Simulation summary

[HISS] 4H-SiC (P63mc), F on C's site, on the quasi-cubic site of C, net spin 1 μB at charge 0 and 0 μB at charge -1, in a metastable form at charge -1 (remark: such values missed their lab check): relaxation energy in charge state 0, from the equilibrium geometry of charge state -1 = 0.62 eV, Huang–Rhys S of the final charge state 0 after a vertical transition at the geometry of charge state -1 = 12, effective phonon energy ħΩ in charge state 0, along the 0/-1 configuration coordinate = 48 meV, relaxation energy in charge state -1, from the equilibrium geometry of charge state 0 = 0.43 eV, Huang–Rhys S of the final charge state -1 after a vertical transition at the geometry of charge state 0 = 7.3, effective phonon energy ħΩ in charge state -1, along the 0/-1 configuration coordinate = 52 meV
[ωB97M-V without VV10//ωB97X-D3(BJ)] gaseous As(tBu)Cl2, name: (tert-butyl)dichloroarsine (remark: not checked against measurements): orientationally averaged static electronic polarizability = 16.3 Å3
[HSE06] threefold-coordinated Si site (two Si neighbors, one O neighbor) with H added to its dangling bond near the SiO2/Si(001) boundary, 1.3 Å deep in Si, measured from interface 1 (remark: one site in one model; a lower structure may be missing; this method missed its lab check): energy gain on capture of a free H atom (positive if bound) without change of the charge state 0 = 3.63 eV, BE relative to gas-phase atomic H (EF − EV = 0 in Si, positive = favorable binding) = 3.35 eV, BE relative to gas-phase atomic H (EF = (EC + EV)/2 of Si, positive = favorable binding) = 3.63 eV, H detachment energy to a free atom (electron chemical potential at the Si conduction band bottom, positive if bound) = 3.63 eV
[ωB97M-V//ωB97X-D3(BJ)] the gas-phase dissociative ionization e⁻ + ZrCpH → ZrH⁺ + Cp + 2 e⁻ (remark: not checked against measurements; unsure, as CCSD(T) disagrees): 0 K thermochemical threshold energy = 11.15 eV
[r2SCAN+rVV10//rev-vdW-DF2] breakdown of Al(CH3)3I already adsorbed on copper (111) into Al(CH3)2I* and CH3* (remark: the same calculation in rev-vdW-DF2 missed its lab check; an adsorbate has partly split): activation energy (Ea) relative to the adsorbed reactant state = 0.74 eV
[r2SCAN + a Boltzmann size-effect model] V2AlC MAX phase (P63/mmc), averaged over orientations, single crystal with fully diffuse surfaces (remark: not checked against measurements; its bulk resistivity comes from a calculation that missed its lab check): thin-film resistivity at 295 K and 5 nm thickness = 47.7 μΩ cm, thin-film resistivity at 295 K and 10 nm thickness = 38.5 μΩ cm, thin-film resistivity at 295 K and 20 nm thickness = 33.7 μΩ cm, thin-film resistivity at 295 K and 50 nm thickness = 31.0 μΩ cm
[HSE06 at r2SCAN's lattice] monoclinic zirconium(IV) oxide, O_i–Hf_Zr, charge +2, C1 symmetry, local vibrational mode: the only one (remark: its lab check passed, but had no case like this; may lie within the host's longitudinal optical band): wave number within the harmonic approximation = 954 cm-1
[HSE06 on r2SCAN geometries] InGaZnO4 (amorphous, quench rate = 3 K/ps), Ga atom (bonded to 4 O; 3.55 Å from the defect) (the lower in coupling of 2 such) at interstitial H (charge +1; as a hydroxyl; nearest metals Zn at 2.4 Å, In at 2.7 Å, Zn at 2.9 Å, Ga at 3.0 Å and Zn at 3.0 Å) (remark: such values missed their lab check; a learned potential made the glass; includes a lasting rearrangement of the glass; the sign means little, as η is near 1): ⁷¹Ga quadrupole coupling C_Q (eQV_zz/h) = -20.9 MHz
[rev-vdW-DF2 on r2SCAN+rVV10 geometries] Al adatom on a free-standing 1H-MoS2 monolayer with a V_S2 column vacancy (top and bottom S of the same column missing) (remark: not checked against measurements; assumes that the spin changes freely): barrier to cross the sheet from its landing position = 2.39 eV
[HSE06 on r2SCAN+rVV10 geometries] Sr-doped antipolar orthorhombic Pbca Hf0.5Zr0.5O2 with 9.38% Sr on the cation sites and 4.69% charge-compensating O vacancies on the O sites, fully relaxed, single Zr15Hf14Sr3O61 SQS (remark: not checked against measurements): relative energy (polar Pca2_1 phase = 0) = -24.2 meV per formula unit
[rev-vdW-DF2] BMe3 adsorbed on bare W(110), adsorbed as the whole molecule, 0.88 per square nanometre (remark: the same calculation in r2SCAN+rVV10 missed its lab check): adsorption energy (negative if bound) = -1.48 eV
[r2SCAN+rVV10] bare TiN(100), C atom (in C8H10O2Ru; bonded to 2 H, C and Ru; one of 2 alike) of the adsorbed product of the step Ru(dmbd)(CO)3 → Ru(dmbd)(CO)2* + CO* (dmbd = 2,3-dimethylbutadiene), coverage 0.86 per nm² (remark: the product may have lower forms): carbon–hydrogen bond length = 1.08 Å, interatomic distance between bonded C atoms = 1.42 Å, carbon–ruthenium bond length = 2.28 Å, z coordinate relative to the highest non-hydrogen atom of the slab without adsorbate = 5.0 Å
[ωB97M-V/SMD//B3LYP-D4 with no outer waters] [Cu(C10H12N2O8)(H2O)]³⁻(aq), distorted trigonal bipyramidal, singlet, ligand bound by 2 amine N and 2 carboxyl O; ligand, in any protonation state: ethylenediaminetetraacetate: lowest copper–carboxyl oxygen Wiberg bond order = 0.08, maximum Cu–O(carboxyl) Wiberg bond index (WBI) = 0.12, lowest Wiberg bond order from Cu to the ligand's amine N = 0.07, highest Wiberg bond order from Cu to the ligand's amine N = 0.08, Wiberg bond order between Cu and coordinated water = 0.12
[rev-vdW-DF2] COD overlayer on Rh(111), 1.57 nm² cell, cod: 1,5-cyclooctadiene (remark: not checked against measurements; the surface itself rearranges; at best metastable in rev-vdW-DF2; a forced packing, past saturation): integral adsorption energy per adsorbate at 5.1 nm⁻² (negative if bound) = 1.47 eV
[GGA-PBEsol] Hf0.5Zr0.5O2:Si (6.25 cat%) in the monoclinic P21/c phase, Hf15Zr15Si2O64 SQS supercell, one configuration, matched to the polar phase's (001) plane at -3% biaxial strain, own lowest-energy orientation (remark: not checked against measurements; the monoclinic phase is strongly distorted): energy above the polar Pca2_1 film = -39.3 meV per formula unit
[transition-state theory on rev-vdW-DF2//r2SCAN+rVV10] a-SiO2 (4.1 OH/nm²), reaction O-H* + Ru(PhEt)(Et-chd) → O-Ru(PhEt)(Et-chd·H)* (Ru(PhEt)(Et-chd) = (1-ethyl-1,4-cyclohexadiene)(ethylbenzene)ruthenium), A = 1.45 nm², P = 10 Pa (remark: this method missed its lab check on sticking probabilities; a higher saddle may lie on the way; a lower path may exist; an approximate top, which may be no true saddle; one patch of a glass that a learned potential made; the slab has a lower form): decadic logarithm of the reverse reaction rate constant, k in s⁻¹, at 250 °C = 7.8